DFT results

## amorphous SiO₂ with 4.1×10¹⁴ OH/cm², reaction O-[C8H11O2Si]* + HfCl4 → O-HfCl3* + [C8H11O2Si]Cl at a full inhibitor layer of trimethoxy(phenyl)silane (bound by SiPh(OMe)3 + H* → SiC8H11O2* + CH4O; 2.1 per nm²), less one molecule per cell,, lateral cell area: 1.45 nm²
HSE06-D3(BJ)//r2SCAN+rVV10 results
remark: not checked against measurements; one patch of a glass that a learned potential made; the reference layer relaxed to a lower form; the slab has a lower form
transition-state energy (relative to the separated reactants): 0.95 eV
activation barrier (from the adsorbed state): 2.45 eV
reaction energy (from the separated reactants to the adsorbed products): -0.03 eV
reaction energy (from the separated reactants to the separated products): 1.15 eV

## amorphous Si₃N₄ film surface with NH₂ and NH site densities of 4.3 and 4.3 nm⁻², respectively, reaction N-H* + HfCp(NMe2)3 → N-Hf(C5H5)(NMe2)2* + HNMe2 (HfCp(NMe2)3 = (cyclopentadienyl)tris(dimethylamido)hafnium) at a full inhibitor layer of benzotriazole (bound by benzotriazole + NH2* → C6H4N3* + NH3; 3.4 per nm²), lateral cell area: 1.16 nm²
optB88-vdW//r2SCAN+rVV10 results
remark: not checked against measurements; from a constrained structure, not a true saddle; its edge-sharing tetrahedra may be unusually reactive; one patch of a glass that a learned potential made; the slab has a lower form
transition-state energy (relative to the separated reactants): 4.64 eV
activation barrier (from the adsorbed state): 5.64 eV
shift of the transition-state energy by the inhibitor (inhibited less uninhibited surface, each at its best site): 5.25 eV